Simulation summary

| Compound | System | Method | Remark | Result |
|---|---|---|---|---|
| reaction SiIN(C(CH3)(NCH3))(CH3)* → SiN(C(CH3)(NCH3))(CH3)* + I* on Sc/Si-terminated ScSi(010) (axes c < a < b) | - | rev-vdW-DF2 | - | magnitude of the imaginary vibrational wavenumber at the saddle point, slab kept rigid 22 1/cm; net Bader charge of the adsorbate at the transition state -1.72 e; ZPVE correction to the forward barrier height -0.01 eV |
| reaction of adsorbed TiI4 with adsorbed SiCl3 to adsorbed TiI3 and adsorbed SiCl3I on Si-terminated C49-TiSi2(021) (axes a < c < b) | - | rev-vdW-DF2 | the surface itself rearranges; the barrier may be too low, as DFT didn't follow the whole path | magnitude of the imaginary vibrational wavenumber at the saddle point, slab kept rigid 38 1/cm; net Bader charge of the adsorbate at the transition state -0.34 e |
| reaction Ru(CH2CHCHCH2)(PhEt)* → Ru(CH2CHCHCH)(PhEt)* + H* on Ru(10-11) | PhEt: ethylbenzene | rev-vdW-DF2 | - | magnitude of the imaginary vibrational wavenumber at the saddle point, slab kept rigid 827 1/cm |